Computed values

bare W(110) surface, reaction Hf(NMe2)4 → Hf(NMe2)3* + NMe2* (Hf(NMe2)4 = tetrakis(dimethylamido)hafnium) at a full inhibitor layer of butanethiol (bound by BuSH → C4H9S* + ½ H2; 6.1 per nm²), cell footprint 1.48 nm², gas pressure set to 10 Pa; transition-state theory on optB88-vdW//r2SCAN+rVV10 (remark: not checked against measurements; from a constrained structure, not a true saddle; the final products' energy is unknown; with estimated vibrations); log10 of the site-normalized net reaction rate in s⁻¹ at 150 °C, with competing channels neglected -105.7; log10 of the site-normalized net reaction rate in s⁻¹ at 250 °C, with competing channels neglected -86.8; log10 of the site-normalized net reaction rate in s⁻¹ at 350 °C, with competing channels neglected -74.0
bare TiN(100), reaction [C3H4F3S]* + Ru(EtCp)2 → EtCp* + [C3H4F3S]Ru(EtCp) (Ru(EtCp)2 = bis(ethylcyclopentadienyl)ruthenium) at a full inhibitor layer of CF3C2H4SH (bound by CF3C2H4SH → C3H4SF3* + ½ H2; 5.6 per nm²), 1.78 nm² cell, gas at 10 Pa; transition-state theory on r2SCAN+rVV10 (remark: not checked against measurements; from a constrained structure, not a true saddle; the final products' energy is unknown; with estimated vibrations); log10 of the site-normalized net reaction rate in s⁻¹ at 150 °C, with competing channels neglected -138.9; log10 of the site-normalized net reaction rate in s⁻¹ at 250 °C, with competing channels neglected -112.5; log10 of the site-normalized net reaction rate in s⁻¹ at 350 °C, with competing channels neglected -94.6
bare Cu(111), reaction [C4H9S]* + Ru(C6H6)(chd) → [C4H9S]Ru(C6H6)* + chd (Ru(C6H6)(chd) = (benzene)(1,3-cyclohexadiene)ruthenium) at a full inhibitor layer of butanethiol (bound by BuSH → C4H9S* + ½ H2; 6.1 per nm²), less one molecule per cell,, 1.48 nm² cell, gas at 10 Pa; transition-state theory on rev-vdW-DF2//r2SCAN+rVV10 (remark: not checked against measurements; from a constrained structure, not a true saddle; its electronic state is in doubt; the final products' energy is unknown; with estimated vibrations); log10 of the site-normalized net reaction rate in s⁻¹ at 150 °C, with competing channels neglected -47.5; log10 of the site-normalized net reaction rate in s⁻¹ at 250 °C, with competing channels neglected -38.5; log10 of the site-normalized net reaction rate in s⁻¹ at 350 °C, with competing channels neglected -32.4
bare Ru(0001), reaction Hf(MeCp)2Me2 → Hf(MeCp)2Me* + Me* (Hf(MeCp)2Me2 = dimethylbis(methylcyclopentadienyl)hafnium), 1.57 nm² cell, gas at 10 Pa; transition-state theory on r2SCAN+rVV10 (remark: this method missed its lab check on sticking probabilities; a higher saddle may lie on the way; a lower path may exist; other bonds change too; the adsorbed molecule has a nearly broken bond; with estimated vibrations); log10 of the site-normalized net reaction rate in s⁻¹ at 150 °C, with competing channels neglected 4.1; log10 of the site-normalized net reaction rate in s⁻¹ at 250 °C, with competing channels neglected 4.1; log10 of the site-normalized net reaction rate in s⁻¹ at 350 °C, with competing channels neglected 4.0; log10 of the site-normalized net reaction rate in s⁻¹ at 450 °C, with competing channels neglected 4.0
silicon (100)-(2×1) surface in which every dimer carries one OH group and one hydrogen atom (OH always on the same side of the row), reaction O-H* + MoCl5 → O-MoCl4* + HCl at a full inhibitor layer of (dimethylamino)trimethylsilane (bound by SiMe3(NMe2) + H* → SiC3H9* + C2H7N; 3.4 per nm²), less one molecule per cell,, cell footprint 1.18 nm², gas pressure set to 10 Pa; transition-state theory on optB88-vdW//r2SCAN+rVV10 (remark: not checked against measurements; an electron may have moved between the precursor and the surface; its electronic state is in doubt; with estimated vibrations); log10 of the site-normalized net reaction rate in s⁻¹ at 250 °C, with competing channels neglected -2.4; log10 of the site-normalized net reaction rate in s⁻¹ at 400 °C, with competing channels neglected -2.2; log10 of the site-normalized net reaction rate in s⁻¹ at 550 °C, with competing channels neglected -2.0
Si₀.₅Ge₀.₅(100) surface in which each Si–Ge dimer has OH on Si and H on Ge, with the OH alternating between the two sides of the row, reaction Ge-H* + MoOCl4 → Ge-MoOCl3* + HCl, cell footprint 1.22 nm², gas pressure set to 10 Pa; transition-state theory on r2SCAN+rVV10 (remark: this method missed its lab check on sticking probabilities; an electron probably moves on adsorption; one random arrangement of the alloy; with estimated vibrations); log10 of the site-normalized net reaction rate in s⁻¹ at 150 °C, with competing channels neglected 1.1; log10 of the site-normalized net reaction rate in s⁻¹ at 250 °C, with competing channels neglected 3.3; log10 of the site-normalized net reaction rate in s⁻¹ at 350 °C, with competing channels neglected 4.0; log10 of the site-normalized net reaction rate in s⁻¹ at 450 °C, with competing channels neglected 4.0
a-HfO₂ with a surface OH coverage of 6.7 per nm², reaction [C5H7O2]* + Hf(NEtMe)4 → NEtMe* + [C5H7O2]Hf(NEtMe)3* (Hf(NEtMe)4 = tetrakis(ethylmethylamido)hafnium) at a full inhibitor layer of acetylacetone (enol) (bound by Hacac + OH* → C5H7O2* + H2O; 3.3 per nm²), less one molecule per cell,, cell footprint 1.19 nm², gas pressure set to 10 Pa; transition-state theory on ωB97M-V//r2SCAN+rVV10 (remark: not checked against measurements; crowded by its periodic images; from a constrained structure, not a true saddle; one patch of a glass that a learned potential made; other bonds change too; with estimated vibrations); log10 of the site-normalized net reaction rate in s⁻¹ at 350 °C, with competing channels neglected -19.2
amorphous Si₃N₄ film surface with NH₂ and NH site densities of 4.3 and 4.3 nm⁻², respectively, reaction [C2H4S2]H* + Hf(NMe2)4 → [C2H4S2]Hf(NMe2)3* + HNMe2 (Hf(NMe2)4 = tetrakis(dimethylamido)hafnium) at a full inhibitor layer of 1,2-ethanedithiol (bound by ethanedithiol + NH2* → C2H5S2* + NH3; 3.4 per nm²), less one molecule per cell,, cell footprint 1.16 nm², gas pressure set to 10 Pa; transition-state theory on HSE06-D3(BJ)//r2SCAN+rVV10 (remark: not checked against measurements; its edge-sharing tetrahedra may be unusually reactive; one patch of a glass that a learned potential made; the reference layer relaxed to a lower form; the slab has a lower form; with estimated vibrations); log10 of the site-normalized net reaction rate in s⁻¹ at 150 °C, with competing channels neglected 4.1; log10 of the site-normalized net reaction rate in s⁻¹ at 250 °C, with competing channels neglected 3.3; log10 of the site-normalized net reaction rate in s⁻¹ at 350 °C, with competing channels neglected 2.3
bare Rh(111) surface, reaction MoCl5 → MoCl4* + Cl* at a full inhibitor layer of (dimethylamino)trimethylsilane (bound by SiMe3(NMe2) → SiC5H14N* + ½ H2; 2.0 per nm²), less one molecule per cell,, cell footprint 0.99 nm², gas pressure set to 10 Pa; transition-state theory on r2SCAN+rVV10 (remark: not checked against measurements; r2SCAN+rVV10's magnetism here may be an artefact; with estimated vibrations); log10 of the site-normalized net reaction rate in s⁻¹ at 250 °C, with competing channels neglected 4.1; log10 of the site-normalized net reaction rate in s⁻¹ at 400 °C, with competing channels neglected 4.1; log10 of the site-normalized net reaction rate in s⁻¹ at 550 °C, with competing channels neglected 4.0
a-SiO₂ with a surface OH coverage of 4.1 per nm², reaction O-H* + Ir(MeCp)(chd) → O-Ir(chd)* + MeCpH (Ir(MeCp)(chd) = (1,3-cyclohexadiene)(methylcyclopentadienyl)iridium) at a full inhibitor layer of (dimethylamino)trimethylsilane (bound by SiMe3(NMe2) + H* → SiC3H9* + C2H7N; 2.8 per nm²), cell footprint 1.45 nm², gas pressure set to 10 Pa; transition-state theory on HSE06-D3(BJ)//r2SCAN+rVV10 (remark: not checked against measurements; from a constrained structure, not a true saddle; one patch of a glass that a learned potential made; the final products' energy is unknown; the slab has a lower form; with estimated vibrations); log10 of the site-normalized net reaction rate in s⁻¹ at 150 °C, with competing channels neglected -43.1; log10 of the site-normalized net reaction rate in s⁻¹ at 250 °C, with competing channels neglected -35.0; log10 of the site-normalized net reaction rate in s⁻¹ at 350 °C, with competing channels neglected -29.5
a-WO₃ with 4.1 OH/nm² (W native oxide model), reaction MoCl5 → MoCl4* + Cl* at a full inhibitor layer of acetic acid (bound by AcOH + OH* → C2H3O2* + H2O; 3.4 per nm²), less one molecule per cell,, cell footprint 1.46 nm², gas pressure set to 10 Pa; transition-state theory on optB88-vdW//r2SCAN+rVV10 (remark: not checked against measurements; a higher saddle may lie on the way; an unconfirmed saddle; one patch of a glass that a learned potential made; the product can fall back, so it assumes a further step that takes 1 s; with estimated vibrations); log10 of the site-normalized net reaction rate in s⁻¹ at 250 °C, with competing channels neglected -0.9; log10 of the site-normalized net reaction rate in s⁻¹ at 400 °C, with competing channels neglected -3.7; log10 of the site-normalized net reaction rate in s⁻¹ at 550 °C, with competing channels neglected -5.4
a-Ta₂O₅ with a surface OH coverage of 4.7 per nm², reaction O-H* + SiMe3(NMe2) → O-SiMe3* + HNMe2 (SiMe3(NMe2) = (dimethylamino)trimethylsilane), cell footprint 1.27 nm², gas pressure set to 10 Pa; transition-state theory on optB88-vdW//r2SCAN+rVV10 (remark: r2SCAN+rVV10 missed its lab check on sticking probabilities; a lower path may exist; one patch of a glass that a learned potential made; the slab has a lower form); log10 of the site-normalized net reaction rate in s⁻¹ at 150 °C, with competing channels neglected 4.3; log10 of the site-normalized net reaction rate in s⁻¹ at 250 °C, with competing channels neglected 3.7; log10 of the site-normalized net reaction rate in s⁻¹ at 350 °C, with competing channels neglected 2.6; log10 of the site-normalized net reaction rate in s⁻¹ at 450 °C, with competing channels neglected 1.9